Compound; Space group; System; Method; Remark; Result
indium aluminum oxide In3AlO6; R-3; -; r2SCAN with HSE06 band edges; -; "p-type limit of EF − EV 0.94 eV; depth of the n-type pinning level below EC -1.38 eV"
wurtzite GaP; P63mc; P_i defect; HSE06; -; "charge-state transition level (+/0) referenced to the VBM 0.81 eV; charge-state transition level (+/0) under the CBM 1.36 eV; charge-state transition level (0/-) referenced to the VBM 1.20 eV; charge-state transition level (0/-) under the CBM 0.97 eV"
zinc selenide ZnSe; -; Li_Zn-Vac_Se pair; HSE06; shallow levels aren't counted; "maximum stable charge 1 e; lowest stable q -1 e"
In4As3P; Pmm2; -; r2SCAN+rVV10; -; "E_hull 2 meV/atom; cohesive energy 3.27 eV/atom; density ρ 5.41 g/cc"
Ag2CdSnSe2S2; Fmm2; neutral Vac_Ag defect, Ag-rich growth conditions; r2SCAN+rVV10; -; formation energy before geometry optimization 0.96 eV
Cu2CdSiTeSe3; Cm; Vac_Cu defect, in the growth environment that most promotes this defect; r2SCAN with HSE06 band edges; -; "charge-state 0 formation energy (EF at the VB maximum) 0.74 eV; charge-state -1 formation energy (EF at the VB maximum) 0.80 eV"
Er2Ge2O7; P41212; H_i defect, in the growth environment that most promotes this defect; r2SCAN with HSE06 band edges; -; "charge-state +1 formation energy (EF at the VB maximum) -2.44 eV; charge-state -1 formation energy (EF at the VB maximum) 6.05 eV"
Na2MgSn; P63/mmc; (10-11) surface, ending in Na over NaMg; r²SCAN; -; outward relaxation of surface Na atoms relative to the slab center -0.08 Å